Pd$_2$SnS$_6$ (#164)
functional: HSE06
theoretical least direct gap: 1.53 eV

Sc2Cd2O (Fd-3m)
functional: r2SCAN+rVV10
net moment: 0.00 μB per atom

TiVAl$_4$B$_{12}$ (#191)
functional: r²SCAN
remark: the magnetic order is undecided
largest atomic moment: 0.76 μB
magnetisation: 0.04 T
size of the spin polarisation at Fermi level: 18 %
lead of parallel spins over the best other order: 5 meV per magnetic atom

Li$_8$CrMn$_2$Si$_6$F$_6$ (#139)
functional: r²SCAN
energy of formation: -1.73 eV per atom

KTi6Bi2 (P4/mmm)
functional: r²SCAN
volume: 23.8 Å³ per atom

KBeAs (P63/mmc)
functional: r2SCAN+rVV10
shear modulus: 35 GPa
Young's modulus: 83 GPa

MnF$_4$ (#109), temperature: 300
functional: r2SCAN+U
share of the heat-carrying phonons' scattering that is by four-phonon collisions at 300 K by the Boltzmann equation in r2SCAN+U: 13.5 %
free path beyond which half of the heat is carried at 300 K by the Boltzmann equation in r2SCAN+U: 29.6 nm

K$_2$Cd$_2$W$_2$Te$_4$Br$_3$Cl$_3$ (#147)
functional: HSE06
theoretical band gap: 1.40 eV